DFT results

PBE gives BePdF6(11-20) (R-3, no. 148) (9.6 Å thick film) a surface energy of 0.16 J/m².